formula & case & functional & remark & Hf 4f7/2 binding energy shift relative to the substrate peak [eV] \\
\hline
clean monoclinic HfO$_2$($\bar{1}$11) slab & surface Hf atom (bonded to 6 O and H; 0.9 Å below the adsorbate-free surface's top heavy atom; one of 2 alike) beside intact adsorbed trisilylamine, coverage = 0.76/nm2 & PBEsol ΔSCF on r²SCAN+rVV10 geometries & its lab check passed, but had no case like this; at best metastable, as a reacted form is lower; less sure for a transition metal in a compound & 0.04 \\